* bare Rh(111), F atom (bonded to 2 Rh of the surface) of reacted ClF3 (split into Cl (on Rh) and 3 × F (on Rh)), coverage 1.01 per nm²: r²SCAN+rVV10 (remark: other products may be lower) distance from F to the nearest surface Rh atom 2.12 Å, longest adsorbate–surface F–Rh bond 2.13 Å, height z (z = 0 at the top heavy atom of the adsorbate-free surface) 1.6 Å